Calculated properties

With MACE-MPA-0 (machine-learned potential), we obtain for CuLaBaS3 (space group P2_1/m, monoclinic) a lowest optical phonon at the zone centre (negative if imaginary) of 47.65 cm⁻¹.
Calculations on BaIn4Sb2 (space group C2/m) with GGA-PBEsol yield a lowest optical phonon at the zone centre (negative if imaginary) of 31.13 cm⁻¹.
Calculations on W5Ta4Ti (space group P4/mmm, tetragonal) with PET-MAD-S 1.6 (machine-learned potential) yield a lowest optical phonon at the zone centre (negative if imaginary) of 37.17 cm⁻¹.
With rVV10, we obtain for V2ZrHf2Se10 (space group C2/m, monoclinic) a lowest optical phonon at the zone centre (negative if imaginary) of 37.99 cm⁻¹.
With r²SCAN, we obtain for Zr2MnRh (space group P4/mmm) a lowest optical phonon at the zone centre (negative if imaginary) of 106.3 cm⁻¹.
With MACE-MPA-0+D3(BJ) (machine-learned potential), we obtain for TaGaSrO5 (space group C2/c, monoclinic) a lowest optical phonon at the zone centre (negative if imaginary) of 61.78 cm⁻¹.
With GGA-PBEsol, we obtain for HfY2P3 (space group I4/mmm, tetragonal) a lowest optical phonon at the zone centre (negative if imaginary) of 88.28 cm⁻¹.
Calculations on In4Pd5Hf (space group P4/mmm, tetragonal) with GGA-PBEsol yield a lowest optical phonon at the zone centre (negative if imaginary) of 35.76 cm⁻¹.
With GGA-PBEsol, we obtain for PtTa (space group P4/nmm, tetragonal) a lowest optical phonon at the zone centre (negative if imaginary) of 114.3 cm⁻¹.
With GGA-PBEsol, we obtain for V2Ru2Ga (space group Cmcm) a lowest optical phonon at the zone centre (negative if imaginary) of 86.92 cm⁻¹.
With GGA-PBEsol, we obtain for Hf3BSe3 (space group P2_1/m, monoclinic) a lowest optical phonon at the zone centre (negative if imaginary) of 57.31 cm⁻¹.
Calculations on AlZnPdBa (space group R3m, rhombohedral) with GGA-PBEsol yield a lowest optical phonon at the zone centre (negative if imaginary) of 59.18 cm⁻¹.
Calculations on Ir3Co2 (space group R-3m) with GGA-PBEsol yield a lowest optical phonon at the zone centre (negative if imaginary) of 67.48 cm⁻¹.
With SevenNet-0 (machine-learned potential), we obtain for InNi2Co2Sb (space group P-6m2, hexagonal) (remark: not the ground state) a lowest optical phonon at the zone centre (negative if imaginary) of -63.64 cm⁻¹.
Calculations on Mn4GeS8 (space group F-43m, cubic) with GGA-PBEsol yield a lowest optical phonon at the zone centre (negative if imaginary) of 132.2 cm⁻¹.
With GGA-PBEsol, we obtain for ScY2Mg (space group P4mm, tetragonal) a lowest optical phonon at the zone centre (negative if imaginary) of 100.1 cm⁻¹.
Calculations on Ti2NbAl5 (space group I4/mmm) with GGA-PBEsol yield a lowest optical phonon at the zone centre (negative if imaginary) of 154.8 cm⁻¹.
With PET-OMat-S (machine-learned potential), we obtain for CdRb2SbH (space group P2_1/m, monoclinic) a lowest optical phonon at the zone centre (negative if imaginary) of 27.95 cm⁻¹.
Calculations on BaZnAlSi2 (space group I-4m2) with MACE-MPA-0 (machine-learned potential) (remark: doubtful: it relaxed to a cell whose proportions differ from the given one's by over 8%) yield a lowest optical phonon at the zone centre (negative if imaginary) of 84.75 cm⁻¹.
Calculations on Ru2BaO8 (space group C2/m, monoclinic) with GGA-PBEsol yield a lowest optical phonon at the zone centre (negative if imaginary) of 42.69 cm⁻¹.
Calculations on Ba2PdPH (space group P21/m) with GGA-PBEsol yield a lowest optical phonon at the zone centre (negative if imaginary) of 54.52 cm⁻¹.
Calculations on FeSeS (space group P2_13, cubic) with GGA-PBEsol yield a lowest optical phonon at the zone centre (negative if imaginary) of 169.3 cm⁻¹.
Calculations on TiMnSb (space group Pnma) with PET-OMat-S (machine-learned potential) yield a lowest optical phonon at the zone centre (negative if imaginary) of 63.60 cm⁻¹.
With PET-OMat-S (machine-learned potential), we obtain for Cd4MgSe5 (space group I-4, tetragonal) a lowest optical phonon at the zone centre (negative if imaginary) of 47.98 cm⁻¹.
With GGA-PBEsol, we obtain for AlCu5AgPt (space group R3m, rhombohedral) a lowest optical phonon at the zone centre (negative if imaginary) of 80.63 cm⁻¹.
Calculations on CoTiSi4 (space group R-3m, rhombohedral) with GGA-PBEsol yield a lowest optical phonon at the zone centre (negative if imaginary) of 185.8 cm⁻¹.
Calculations on Au4MgCa2Sr (space group R-3m, rhombohedral) with GGA-PBEsol yield a lowest optical phonon at the zone centre (negative if imaginary) of 30.60 cm⁻¹.
Calculations on Zn4CdS3Se2 (space group I-4m2, tetragonal) with PET-OMat-S (machine-learned potential) yield a lowest optical phonon at the zone centre (negative if imaginary) of 42.59 cm⁻¹.
With GGA-PBEsol, we obtain for Sn2GeSiO8 (space group Imm2) a lowest optical phonon at the zone centre (negative if imaginary) of 125.2 cm⁻¹.
Calculations on Ga3Zn7 (space group P-1, triclinic) with r²SCAN yield a lowest optical phonon at the zone centre (negative if imaginary) of 39.13 cm⁻¹.
With PET-OMat-S (machine-learned potential), we obtain for Ag2SnTe3 (space group Cmc21) a lowest optical phonon at the zone centre (negative if imaginary) of 19.54 cm⁻¹.
With GGA-PBEsol, we obtain for Hf5ScC6 (space group C2/m, monoclinic) a lowest optical phonon at the zone centre (negative if imaginary) of 142.0 cm⁻¹.